Simulation summary

- tetragonal Ti<sub>17</sub>Ir<sub>18</sub>Si [#123]: DFT (r2SCAN) net spin moment 0.00 μB/atom